Calculated properties

- ordered Ta0.75Nb0.25FeCoGa (P-43m, No. 215): PBEsol theoretical E_gap 0.00 eV